Computed values

compound  system  theory  remark  result
the aqueous cleavage of the Ge-H bond of GeH(GeH3)2-H (a cluster model of germanium) by OH⁻  3 further explicit waters, etchant at 1 mol/L, direct path with no adduct  ωB97M-V/SMD//B3LYP-D4  this method missed its lab check  Gibbs free energy of association of the separated reactants into the reactant complex at 25 °C 34.0 kJ/mol; ΔG(INT) relative to isolated reactants (bond cleaved, new group on central atom, T = 25 °C) 115.2 kJ/mol; Gibbs energy ΔG of transition state 2 (transfer of hydrogen) relative to the infinitely separated reactants at 25 °C 120.5 kJ/mol; Gibbs free energy change from the separated reactants to the product complex at 25 °C 21.3 kJ/mol
the aqueous cleavage of the Zn-O bond of Zn(OH)(H2O)2-OGa(OH)2(H2O) (a cluster model of an oxide of In, Ga, Zn or Sn, such as IGZO or ITO) by F⁻  3 further explicit waters, etchant at 1 mol/L, a path on which the metal first binds the new group  r²SCAN-D4/SMD//B3LYP-D4  this method missed its lab check; includes the metal's uptake of water; the metal may hold too few waters; forms with a further bridge, which can be much lower, were left out  Gibbs free energy of association of the separated reactants into the reactant complex at 25 °C -4.2 kJ/mol; free energy of the Zn–F bond-forming transition state TS1 relative to the isolated reactants at 25 °C 12.7 kJ/mol; Gibbs free energy of the intermediate (bond intact, new non-water ligand on the metal) relative to the separated reactants at 25 °C -12.8 kJ/mol; free energy of the second transition state (Zn–O bond breaking) relative to the isolated reactants at 25 °C 15.3 kJ/mol; Gibbs free energy change from the separated reactants to the product complex at 25 °C 3.2 kJ/mol
aqueous-phase hydrolytic cleavage of the Si–F bond of Si(OH)F2-F with H3O⁺ as the acid  3 added explicit waters, c(etchant) = 1 mol/L, along the associative path  DLPNO-CCSD(T)/CBS//B3LYP-D4 plus ωB97M-V/SMD solvation  this method missed its lab check; probably too high, as the hydronium must stay beside the bond  Gibbs free energy of association of the separated reactants into the reactant complex at 25 °C 32.5 kJ/mol; free energy of the Si–O bond-forming transition state TS1 relative to the isolated reactants at 25 °C 56.7 kJ/mol; ΔG of the first intermediate (adduct) vs. separated reactants at 25 °C 52.1 kJ/mol; Gibbs energy ΔG of transition state 2 (transfer of hydrogen) relative to the infinitely separated reactants at 25 °C 72.7 kJ/mol; ΔG(IM2) relative to isolated reactants (adduct, T = 25 °C) 55.7 kJ/mol; ΔG(isolated reactants → TS3) at 25 °C with Si-F bond breaking and H transfer in TS3 90.6 kJ/mol
aqueous cleavage of the Si-Si bond of SiH(OH)-SiH2 in the ring SiH(OH)(SiH2)3 (a cluster model of amorphous silicon) by OH⁻  3 added explicit waters, c(etchant) = 1 mol/L, along the associative path  r²SCAN-D4/SMD//B3LYP-D4  this method missed its lab check  Gibbs free energy of association of the separated reactants into the reactant complex at 25 °C -22.0 kJ/mol; free energy of the Si–O bond-forming transition state TS1 relative to the isolated reactants at 25 °C 30.6 kJ/mol; ΔG of the first intermediate (adduct) vs. separated reactants at 25 °C -8.1 kJ/mol; Gibbs free energy of TS2 (Si–Si bond cleavage) relative to the separated reactants at 25 °C -3.7 kJ/mol; relative free energy of the bond-cleaved second intermediate bearing a new group on its center (25 °C, sum of isolated reactants set to zero) -62.8 kJ/mol; free energy at 25 °C of the third activated complex (2 hydrogen transfers) with the separated reactants taken as zero -56.3 kJ/mol
NH3-facilitated reaction of water with Si(SiH3)2(OH)-SiH3 (a silicon cluster model) that breaks the Si–Si bond in aqueous solution  3 added explicit waters, c(etchant) = 1 mol/L, along the associative path  LC-ωPBE-D3(BJ)/SMD//B3LYP-D4  this method missed its lab check  Gibbs free energy of association of the separated reactants into the reactant complex at 25 °C 16.5 kJ/mol; G(TS1) − G(separated reactants) for Si–O bond formation with H transfer at 25 °C 68.0 kJ/mol; ΔG of the first intermediate (adduct) vs. separated reactants at 25 °C 59.6 kJ/mol; relative free energy of the bond-cleaved second intermediate bearing a new group on its center (25 °C, sum of isolated reactants set to zero) 53.7 kJ/mol; ΔG‡ for H transfer via TS3 measured from the separated reactants at 25 °C 51.9 kJ/mol; Gibbs free energy change from the separated reactants to the product complex at 25 °C -62.8 kJ/mol
the aqueous oxidation of the Si-H bond of Si(SiH3)3-H (a cluster model of silicon) by H2O2 with H3O⁺  3 further explicit waters, etchant at 1 mol/L, its parts already together, one-step oxidation  LC-ωPBE-D3(BJ)/SMD//B3LYP-D4  this method missed its lab check  Gibbs free energy of association of the separated reactants into the reactant complex at 25 °C 19.2 kJ/mol; ΔG(separated reactants → TS) at 25 °C with Si–O/H–O forming, Si–H/O–O breaking and 2 H transferring 160.8 kJ/mol; Gibbs free energy change from the separated reactants to the product complex at 25 °C -386.4 kJ/mol
the aqueous cleavage of the Ta-O bond of TaO(OH)2-OTaO(OH)2 (a cluster model of Ta2O5) by Cl⁻  3 further explicit waters, etchant at 1 mol/L, a path on which the metal first binds the new group  ωB97M-V/SMD//B3LYP-D4  this method missed its lab check; includes the metal's uptake of water; the metal may hold too few waters; forms with a further bridge, which can be much lower, were left out  Gibbs free energy of association of the separated reactants into the reactant complex at 25 °C -75.1 kJ/mol; free energy of the Ta–Cl bond-forming transition state TS1 relative to the isolated reactants at 25 °C -44.7 kJ/mol; Gibbs free energy of the intermediate (bond intact, new non-water ligand on the metal) relative to the separated reactants at 25 °C -67.4 kJ/mol; free energy of the second transition state (Ta–O bond breaking) relative to the isolated reactants at 25 °C -19.7 kJ/mol; Gibbs free energy change from the separated reactants to the product complex at 25 °C -30.5 kJ/mol
oxidation of the germanium model compound GeH(GeH3)(OH)–GeH3 at its Ge–Ge bond with AcOOH in water  1 M etchant, +3 explicit H2O, multi-step oxidation  PBE0-D3(BJ)/SMD//B3LYP-D4  this method missed its lab check  Gibbs free energy of association of the separated reactants into the reactant complex at 25 °C 11.7 kJ/mol; Gibbs activation energy ΔG‡ of TS1 measured from the separate reactants (2 H transfers with formation of the Ge-O bond, 25 °C) 75.1 kJ/mol; ΔG of the first intermediate (adduct) vs. separated reactants at 25 °C 75.8 kJ/mol; ΔG(IM2) relative to isolated reactants (adduct, T = 25 °C) 26.1 kJ/mol; Gibbs energy of the third transition state relative to the separated reactants (Ge-O forms, Ge-Ge breaks and O-O breaks, 25 °C) 93.6 kJ/mol; Gibbs free energy change from the separated reactants to the product complex at 25 °C -345.1 kJ/mol
the aqueous oxidation of the Si-Si bond of Si(OSiH3)2(SiH3)-SiH3 (a cluster model of silicon under its native oxide) by peracetic acid  3 further explicit waters, etchant at 1 mol/L, multistep oxidation  PBE0-D3(BJ)/SMD//B3LYP-D4  this method missed its lab check  Gibbs free energy of association of the separated reactants into the reactant complex at 25 °C 32.4 kJ/mol; Gibbs activation energy ΔG‡ of TS1 measured from the separate reactants (3 H transfers with formation of the Si-O bond, 25 °C) 70.5 kJ/mol; free energy ΔG of the reaction intermediate referenced to infinitely separated reactants (adduct, 25 °C) 72.4 kJ/mol; Gibbs energy at 25 °C of the 2nd TS (forming bond Si–O, breaking bonds Si–Si and O–O) minus that of the separated reactants 81.4 kJ/mol; Gibbs free energy change from the separated reactants to the product complex at 25 °C -499.1 kJ/mol
the aqueous cleavage of the Al-N bond of Al(OH)2(H2O)-NHAl(OH)2(H2O) (a cluster model of AlN) by water (helped by NH3)  3 further explicit waters, etchant at 1 mol/L, hydrolysis  ωB97M-V/C-PCM//B3LYP-D4  this method missed its lab check; includes the metal's uptake of water; the metal may hold too few waters; forms with a further bridge, which can be much lower, were left out  Gibbs free energy of association of the separated reactants into the reactant complex at 25 °C -27.4 kJ/mol; Gibbs energy of the transition state relative to the separated reactants (Al-N breaks and H transfer, 25 °C) 16.4 kJ/mol; Gibbs free energy change from the separated reactants to the product complex at 25 °C -69.3 kJ/mol
breaking of the Si–O bond by aqueous H3PO4 in a Si(NH2)2(OH)-OSiH3 cluster representing silicon oxynitride  3 added explicit waters, c(etchant) = 1 mol/L, along the associative path  r²SCAN-D4/SMD//B3LYP-D4  this method missed its lab check  Gibbs free energy of association of the separated reactants into the reactant complex at 25 °C -21.1 kJ/mol; Gibbs activation energy ΔG‡ of TS1 measured from the separate reactants (3 H transfers with formation of the Si-O bond, 25 °C) -6.5 kJ/mol; ΔG of the first intermediate (adduct) vs. separated reactants at 25 °C -39.5 kJ/mol; Gibbs free energy of TS2 (2 H transfers) relative to the separated reactants at 25 °C -31.6 kJ/mol; ΔG(IM2) relative to isolated reactants (adduct, T = 25 °C) -65.1 kJ/mol; G(TS3, Si-O forming) − G(separated reactants) at 25 °C -34.8 kJ/mol
aqueous cleavage of the In-O bond of In(OH)2(H2O)-OZn(OH)(H2O)2 (a cluster model of an oxide of In, Ga, Zn or Sn, such as IGZO or ITO) by HF2⁻  3 additional explicit water molecules, 1 M etchant, pathway in which the metal first binds the incoming group  PBE0-D3(BJ)/SMD//B3LYP-D4  this method missed its lab check; includes the metal's uptake of water; the metal may hold too few waters; forms with a further bridge, which can be much lower, were left out  Gibbs free energy of association of the separated reactants into the reactant complex at 25 °C -16.1 kJ/mol; free energy of the In–F bond-forming transition state TS1 relative to the isolated reactants at 25 °C 6.9 kJ/mol; relative free energy ΔG of IM1 at 25 °C (bond still intact, new ligand other than water at the metal centre, separated reactants taken as zero) -33.3 kJ/mol; Gibbs free energy change ΔG on going from the separated reactants to the second TS (In–F bond formation) at 25 °C -8.7 kJ/mol; Gibbs free energy of the second intermediate (bond intact, new non-water ligand on the metal) relative to the separated reactants at 25 °C -38.1 kJ/mol; free energy at 25 °C of the third activated complex (2 hydrogen transfers) with the separated reactants taken as zero -12.0 kJ/mol
Si–Ge bond scission in aqueous Si(GeH3)(OH)2-GeH3, a molecular model of SiGe, by H2O with the aid of HF  direct mechanism with no adduct intermediate, 3 additional explicit waters, etchant concentration 1 mol/L  PBE0-D3(BJ)/SMD//B3LYP-D4  this method missed its lab check  Gibbs free energy of association of the separated reactants into the reactant complex at 25 °C 18.0 kJ/mol; free energy of TS1 with respect to the isolated reactants at 25 °C (Si–O bond forming, Si–Ge bond breaking, hydrogen transfer) 81.5 kJ/mol; ΔG(INT) relative to isolated reactants (bond cleaved, new group on central atom, T = 25 °C) 69.8 kJ/mol; Gibbs free energy change from the separated reactants to the product complex at 25 °C -57.6 kJ/mol
the aqueous cleavage of the Ti-N bond of Ti(OOH)(OH)2-NHTi(OH)3 (a cluster model of titanium nitride in peroxide) by water  3 further explicit waters, in pure water, hydrolysis  LC-ωPBE-D3(BJ)/SMD//B3LYP-D4  this method missed its lab check; includes the metal's uptake of water; the metal may hold too few waters; forms with a further bridge, which can be much lower, were left out  Gibbs free energy of association of the separated reactants into the reactant complex at 25 °C -10.4 kJ/mol; free energy of activation (ΔG‡) measured from the separate reactants for Ti-N bond rupture accompanied by Ti-O bond formation and hydrogen transfer at 25 °C 19.2 kJ/mol; Gibbs free energy change from the separated reactants to the product complex at 25 °C -75.3 kJ/mol
reaction of water with GeH(GeH3)(OH)-H (a cluster model for germanium) that breaks the Ge-H bond in aqueous solution  in neat water with 3 additional explicit waters, direct route without adduct formation  ωB97M-V/SMD//B3LYP-D4  this method missed its lab check  Gibbs free energy of association of the separated reactants into the reactant complex at 25 °C 15.7 kJ/mol; Gibbs free energy of activation for Ge–O bond formation, Ge–H bond cleavage and 3 H transfers at 25 °C relative to the separated reactants 163.2 kJ/mol; Gibbs free energy change from the separated reactants to the product complex at 25 °C -2.3 kJ/mol
aqueous cleavage of the Si-O bond of Si(OH)2-O in the ring Si(OH)2O(Si(OH)2O)2 (a cluster model of strained SiO2) by H3PO4  3 added explicit waters, c(etchant) = 1 mol/L, along the associative path  r²SCAN-D4/SMD//B3LYP-D4  this method missed its lab check  Gibbs free energy of association of the separated reactants into the reactant complex at 25 °C -8.8 kJ/mol; G(TS1) − G(separated reactants) for Si–O bond formation with H transfer at 25 °C 63.2 kJ/mol; free energy ΔG of the reaction intermediate referenced to infinitely separated reactants (adduct, 25 °C) 44.9 kJ/mol; Gibbs energy change from the separated reactants to transition state 2 (Si–O bond scission accompanied by 3 hydrogen transfers) at 25 °C 54.1 kJ/mol; Gibbs free energy change from the separated reactants to the product complex at 25 °C 10.2 kJ/mol
aqueous oxidation of the Si-Si bond of Si(OH)-Si across the dimer of a nine-atom cage cut from Si(100) and capped with H (a cluster model of silicon) by peracetic acid  1 M etchant, +3 explicit H2O, multi-step oxidation  r²SCAN-D4/SMD//B3LYP-D4  this method missed its lab check  Gibbs free energy of association of the separated reactants into the reactant complex at 25 °C 11.4 kJ/mol; free energy ΔG of the reaction intermediate referenced to infinitely separated reactants (adduct, 25 °C) 52.9 kJ/mol; Gibbs energy at 25 °C of the 2nd TS (forming bond Si–O, breaking bonds Si–Si and O–O) minus that of the separated reactants 43.2 kJ/mol; Gibbs free energy change from the separated reactants to the product complex at 25 °C -483.0 kJ/mol
reaction of water with Ge(GeH3)2F-H (a cluster model for germanium) that breaks the Ge-H bond in aqueous solution  microsolvated by 3 additional waters, in pure water, associative channel  LC-ωPBE-D3(BJ)/SMD//B3LYP-D4  this method missed its lab check  Gibbs free energy of association of the separated reactants into the reactant complex at 25 °C 20.9 kJ/mol; free energy ΔG of the reaction intermediate referenced to infinitely separated reactants (adduct, 25 °C) 18.7 kJ/mol; G_TS2 − ΣG(isolated reactants) at 25 °C (cleavage of the Ge–H bond accompanied by 4 H transfers) 138.7 kJ/mol; Gibbs free energy change from the separated reactants to the product complex at 25 °C 2.6 kJ/mol
F⁻ attack on a Ge(SiH3)3-SiH3 cluster representing SiGe with Ge–Si bond rupture in aqueous medium  direct mechanism with no adduct intermediate, 3 additional explicit waters, etchant concentration 1 mol/L  LC-ωPBE-D3(BJ)/SMD//B3LYP-D4  this method missed its lab check  Gibbs free energy of association of the separated reactants into the reactant complex at 25 °C 36.6 kJ/mol; G_rel of the first TS (Ge-F forming, Ge-Si breaking) at 25 °C, referenced to the free reactants 195.7 kJ/mol; ΔG(INT) relative to isolated reactants (bond cleaved, new group on central atom, T = 25 °C) 196.3 kJ/mol; Gibbs free energy of TS2 (Ge–O bond formation with H transfer) relative to the separated reactants at 25 °C 199.6 kJ/mol; Gibbs free energy change from the separated reactants to the product complex at 25 °C 78.8 kJ/mol
Si–Si bond cleavage in the silicon cluster model Si(SiH3)(OH)2-SiH3 by two HF molecules in aqueous solution  associative mechanism, 3 additional explicit waters, preformed etchant complex at 1 mol/L  LC-ωPBE-D3(BJ)/SMD//B3LYP-D4  this method missed its lab check  Gibbs free energy of association of the separated reactants into the reactant complex at 25 °C 25.5 kJ/mol; Gibbs activation energy ΔG‡ of TS1 measured from the separate reactants (3 H transfers with formation of the Si-F bond, 25 °C) 63.3 kJ/mol; free energy ΔG of the reaction intermediate referenced to infinitely separated reactants (adduct, 25 °C) 48.3 kJ/mol; Gibbs free energy of TS2 (Si–Si cleavage with 3 H transfers) relative to the separated reactants at 25 °C 94.7 kJ/mol; Gibbs free energy change from the separated reactants to the product complex at 25 °C -95.0 kJ/mol
aqueous cleavage of the Si-H bond of SiH-H on an edge of a ten-atom cage cut from silicon and capped with H, as on a (100) face (a cluster model of silicon) by HF  3 added explicit waters, c(etchant) = 1 mol/L, along the associative path  ωB97M-V/SMD//B3LYP-D4  this method missed its lab check  Gibbs free energy of association of the separated reactants into the reactant complex at 25 °C 28.3 kJ/mol; free energy ΔG of the reaction intermediate referenced to infinitely separated reactants (adduct, 25 °C) 79.4 kJ/mol; ΔG(separated reactants → TS2) for Si–H bond cleavage with transfer of H at 25 °C 79.8 kJ/mol; Gibbs free energy change from the separated reactants to the product complex at 25 °C -26.9 kJ/mol
splitting of the silicon–oxygen bond in SiF3-OB(OH)3⁻, a molecular model of borosilicate glass, on reaction with HF in water  3 added explicit waters, c(etchant) = 1 mol/L, along the associative path  r²SCAN-D4/SMD//B3LYP-D4  this method missed its lab check  Gibbs free energy of association of the separated reactants into the reactant complex at 25 °C 0.2 kJ/mol; free energy of the Si–F bond-forming transition state TS1 relative to the isolated reactants at 25 °C 9.9 kJ/mol; ΔG of the first intermediate (adduct) vs. separated reactants at 25 °C -21.9 kJ/mol; Gibbs energy ΔG of transition state 2 (transfer of hydrogen) relative to the infinitely separated reactants at 25 °C -8.0 kJ/mol; ΔG(IM2) relative to isolated reactants (adduct, T = 25 °C) -8.5 kJ/mol; G(TS3, Si-O forming) − G(separated reactants) at 25 °C 2.1 kJ/mol
the aqueous oxidation of the Si-Si bond of SiF-Si under the dimer of a nine-atom cage cut from Si(100) and capped with H (a cluster model of silicon) by HO2⁻  3 further explicit waters, etchant at 1 mol/L, multistep oxidation  LC-ωPBE-D3(BJ)/SMD//B3LYP-D4  this method missed its lab check  Gibbs free energy of association of the separated reactants into the reactant complex at 25 °C 21.1 kJ/mol; free energy of the Si–O bond-forming transition state TS1 relative to the isolated reactants at 25 °C 29.3 kJ/mol; free energy ΔG of the reaction intermediate referenced to infinitely separated reactants (adduct, 25 °C) -6.1 kJ/mol; Gibbs energy at 25 °C of the 2nd TS (forming bond Si–O, breaking bonds Si–Si and O–O) minus that of the separated reactants 18.4 kJ/mol; Gibbs free energy change from the separated reactants to the product complex at 25 °C -518.1 kJ/mol
aqueous-phase reaction of F⁻ with SiH2(OH)-SiH2SiH3 (Si cluster model) that breaks the Si-Si bond  3 added explicit waters, c(etchant) = 1 mol/L, along the associative path  r²SCAN-D4/SMD//B3LYP-D4  this method missed its lab check  Gibbs free energy of association of the separated reactants into the reactant complex at 25 °C 13.9 kJ/mol; free energy of the Si–F bond-forming transition state TS1 relative to the isolated reactants at 25 °C 42.4 kJ/mol; ΔG of the first intermediate (adduct) vs. separated reactants at 25 °C 32.1 kJ/mol; Gibbs free energy of TS2 (Si–Si bond cleavage) relative to the separated reactants at 25 °C 45.9 kJ/mol; relative free energy of the bond-cleaved second intermediate bearing a new group on its center (25 °C, sum of isolated reactants set to zero) 32.5 kJ/mol; ΔG‡ for H transfer via TS3 measured from the separated reactants at 25 °C 23.8 kJ/mol